SiClCH3* dissociation into CH3* and SiCl* on Ru(0001) by optB88-vdW//rev-vdW-DF2 (remark: not checked against measurements) -> ΔE$_r$ (each adsorbed species calculated separately) 0.01 eV